r2SCAN+rVV10 gives the etch step F2(g) → F (on a further I) + F (on a further I), with none of the surface's bonds parted, and I-I formed (the first reaction of F2 near the Si-Si dimer bond of (*Si)2(*SiI)SiI) on Si(100)-(2×1), with one I on each dimer atom (1.18 nm² cell) (remark: includes the strain of a crowded layer) a change in the cell's outward dipole (with the products adsorbed, from the surface before the step) of -0.37 e Å.